crystal  system  method  remark  result
single Si adatom on monolayer h-BN  -  HSE06//r2SCAN+rVV10  the same calculation in r2SCAN+rVV10 missed its lab check on barriers  lowest-barrier direction's hop activation energy 0.404 eV
a-In–Ga–Zn–O with cation ratio In:Ga:Zn = 1:4:1  In atom (bonded to 6 O; 2.67 Å from the defect) at interstitial H (charge +1; as a hydroxyl; nearest metals Zn at 2.4 Å, Ga at 2.6 Å, In at 2.7 Å, Ga at 2.9 Å and Ga at 3.3 Å)  r²SCAN  not checked against measurements; a learned potential made the glass; without the cell's charged background, about 0.2 eV higher per unit of positive charge; with the core hole its sign may differ  initial-state In 1s core-level binding energy shift relative to the In average in the defect-free film -0.46 eV; initial-state In 1s core-level shift (CLS) from the same atom's binding energy in the pristine structure 0.02 eV